DFT results

Cu2CdSiTe2S2 (C2)
functional: r2SCAN
average Bader charge of Cu: 0.40 e
average Bader charge of Cd: 0.77 e
average Bader charge of Si: 1.70 e
average Bader charge of Te: -0.49 e
average Bader charge of S: -1.14 e

Zr2FeNiSb2 (I-42d)
functional: r²SCAN+SOC
spin-orbit-induced spin splitting in the valence band: 0.00 meV
spin-splitting parameter α of the valence band: 0.05 eV Å
energy separation of the spin-split conduction bands: 0.00 meV